Calculated properties

Stillinger-Weber (force field) predicts that Cd2ZnSe3 [I-4m2] has a volume of 26 Å³ per atom. DFT (PBEsol) gives the (100) surface of TaVP2 [Imm2] (9.6 Å film) a density of states within about 0.2 eV of the Fermi level of 0.674 states/eV per atom.